According to transition-state theory on r2SCAN+rVV10, an individual molybdenum adatom on a two-monolayer pseudomorphic ruthenium film on Ir(111) (remark: not checked against measurements; the program warned about an electronic state; the added element's arrangement is assumed) has a jump rate per path along the easiest diffusion direction at 25 °C of 480 s⁻¹, a jump rate per path along the easiest diffusion direction at 100 °C of 44000 s⁻¹, a jump rate per path along the easiest diffusion direction at 250 °C of 7.7e+06 s⁻¹ and a jump rate per path along the easiest diffusion direction at 400 °C of 1.4e+08 s⁻¹.
At the transition-state theory on RPBE with r2SCAN+rVV10's prefactor level, an isolated C adatom on Ag(111) (remark: the same calculation in r2SCAN+rVV10 missed its lab check on barriers; only a scale, as the barrier is under 3 kT) shows a jump rate per path along the easiest diffusion direction at 400 °C of 8.1e+11 s⁻¹.
At the transition-state theory on r2SCAN+rVV10 level, an isolated In adatom on Ru(0001) (remark: this method missed its lab check on barriers; the program warned about an electronic state) shows a jump rate per path along the easiest diffusion direction at 25 °C of 5e+10 s⁻¹.
According to transition-state theory on r2SCAN+rVV10, a single Cu adatom on one layer of pseudomorphic Ru on Mo(110) (remark: not checked against measurements; the added element's arrangement is assumed) has a jump rate per path along the easiest diffusion direction at 25 °C of 160 s⁻¹, a jump rate per path along the easiest diffusion direction at 100 °C of 19000 s⁻¹, a jump rate per path along the easiest diffusion direction at 250 °C of 4.6e+06 s⁻¹ and a jump rate per path along the easiest diffusion direction at 400 °C of 9.7e+07 s⁻¹.
At the transition-state theory on r2SCAN+rVV10 with PBEsol's prefactor level, a single Mo adatom on Ta(110) with 0.25 ML Ni substituted into the top layer (remark: not checked against measurements; the slab's magnetism may be an artefact; the added element's arrangement is assumed) shows a jump rate per path along the easiest diffusion direction at 25 °C of 9.8e-16 s⁻¹, a jump rate per path along the easiest diffusion direction at 100 °C of 3.5e-10 s⁻¹, a jump rate per path along the easiest diffusion direction at 250 °C of 0.00076 s⁻¹ and a jump rate per path along the easiest diffusion direction at 400 °C of 2.5 s⁻¹.
At the transition-state theory on r2SCAN+rVV10 with RPBE's prefactor level, an isolated Zr adatom on Co(0001) (remark: this method missed its lab check on barriers) shows a jump rate per path along the easiest diffusion direction at 25 °C of 6.6e+09 s⁻¹, a jump rate per path along the easiest diffusion direction at 100 °C of 2.1e+10 s⁻¹ and a jump rate per path along the easiest diffusion direction at 250 °C of 7.7e+10 s⁻¹.
According to transition-state theory on RPBE with r2SCAN+rVV10's prefactor, a single Cu adatom on bare WC(0001), ending in W (remark: the same calculation in r2SCAN+rVV10 missed its lab check on barriers; only a scale, as the barrier is under 3 kT) has a jump rate per path along the easiest diffusion direction at 400 °C of 1.2e+11 s⁻¹.
According to transition-state theory on r2SCAN+rVV10, an isolated ruthenium adatom on a two-layer pseudomorphic ruthenium film on the (111) surface of copper (remark: not checked against measurements; the adatom is partly embedded, or the surface buckles under it; probably depends on the cell's size; functionals disagree on its spin; the slab's magnetism may be an artefact; the added element's arrangement is assumed; the prefactor is assumed, and may be tenfold off) has a jump rate per path along the easiest diffusion direction at 25 °C of 480000 s⁻¹, a jump rate per path along the easiest diffusion direction at 100 °C of 1.6e+07 s⁻¹, a jump rate per path along the easiest diffusion direction at 250 °C of 9.6e+08 s⁻¹ and a jump rate per path along the easiest diffusion direction at 400 °C of 9.9e+09 s⁻¹.
At the transition-state theory on PBEsol with r2SCAN+rVV10's prefactor level, a single Mo adatom on W(110) with 0.25 ML Ti substituted into the top layer (remark: not checked against measurements; the added element's arrangement is assumed) shows a jump rate per path along the easiest diffusion direction at 25 °C of 2.1e-11 s⁻¹, a jump rate per path along the easiest diffusion direction at 100 °C of 9.4e-07 s⁻¹, a jump rate per path along the easiest diffusion direction at 250 °C of 0.19 s⁻¹ and a jump rate per path along the easiest diffusion direction at 400 °C of 170 s⁻¹.
According to transition-state theory on PBEsol, a single Mo adatom on Ti(0001) under 1.5% of biaxial compression (remark: not checked against measurements; a lower route may have been missed; the program warned about an electronic state; functionals disagree on its spin) has a jump rate per path along the easiest diffusion direction at 25 °C of 2.1e+08 s⁻¹, a jump rate per path along the easiest diffusion direction at 100 °C of 1.3e+09 s⁻¹, a jump rate per path along the easiest diffusion direction at 250 °C of 1e+10 s⁻¹ and a jump rate per path along the easiest diffusion direction at 400 °C of 3.2e+10 s⁻¹.
According to transition-state theory on rev-vdW-DF2, a single Au atom adsorbed on monolayer WSe₂ (remark: the same calculation in r2SCAN+rVV10 missed its lab check on barriers; the prefactor is assumed, and may be tenfold off; only a scale, as the barrier is under 3 kT) has a jump rate per path along the easiest diffusion direction at 25 °C of 9.6e+11 s⁻¹, a jump rate per path along the easiest diffusion direction at 100 °C of 1.7e+12 s⁻¹, a jump rate per path along the easiest diffusion direction at 250 °C of 3.8e+12 s⁻¹ and a jump rate per path along the easiest diffusion direction at 400 °C of 6.1e+12 s⁻¹.
At the transition-state theory on PBEsol with r2SCAN+rVV10's prefactor level, a single Ni adatom on bare AlN(10-10) (remark: the same calculation in r2SCAN+rVV10 missed its lab check on barriers; functionals disagree on its spin) shows a jump rate per path along the easiest diffusion direction at 25 °C of 1.9e+09 s⁻¹, a jump rate per path along the easiest diffusion direction at 100 °C of 8.8e+09 s⁻¹, a jump rate per path along the easiest diffusion direction at 250 °C of 5.1e+10 s⁻¹ and a jump rate per path along the easiest diffusion direction at 400 °C of 1.4e+11 s⁻¹.
According to transition-state theory on r2SCAN+rVV10 with PBEsol's prefactor, an isolated Co adatom on Rh(111) (remark: this method missed its lab check on barriers; the slab's magnetism may be an artefact) has a jump rate per path along the easiest diffusion direction at 25 °C of 2.1e+10 s⁻¹ and a jump rate per path along the easiest diffusion direction at 100 °C of 5.8e+10 s⁻¹.
According to transition-state theory on RPBE with rev-vdW-DF2's prefactor, a single Mg atom adsorbed on clean TiN(111) with Ti as the outermost layer (remark: the same calculation in r2SCAN+rVV10 missed its lab check on barriers; the program warned about an electronic state; the slab's magnetism may be an artefact; only a scale, as the barrier is under 3 kT) has a jump rate per path along the easiest diffusion direction at 25 °C of 3.2e+11 s⁻¹, a jump rate per path along the easiest diffusion direction at 100 °C of 4.7e+11 s⁻¹, a jump rate per path along the easiest diffusion direction at 250 °C of 7.3e+11 s⁻¹ and a jump rate per path along the easiest diffusion direction at 400 °C of 9.4e+11 s⁻¹.
According to transition-state theory on r2SCAN+rVV10 with PBEsol's prefactor, a single Pd adatom on the Pd(111) surface (remark: this method missed its lab check on barriers; the slab's magnetism may be an artefact) has a jump rate per path along the easiest diffusion direction at 25 °C of 1.4e+10 s⁻¹ and a jump rate per path along the easiest diffusion direction at 100 °C of 3.9e+10 s⁻¹.
According to transition-state theory on PBEsol, a single Zn adatom on Si(111), with one CH3 on each top Si atom (remark: the same calculation in r2SCAN+rVV10 missed its lab check on barriers; the prefactor is assumed, and may be tenfold off; only a scale, as the barrier is under 3 kT) has a jump rate per path along the easiest diffusion direction at 25 °C of 5.5e+12 s⁻¹, a jump rate per path along the easiest diffusion direction at 100 °C of 7.1e+12 s⁻¹, a jump rate per path along the easiest diffusion direction at 250 °C of 1e+13 s⁻¹ and a jump rate per path along the easiest diffusion direction at 400 °C of 1.3e+13 s⁻¹.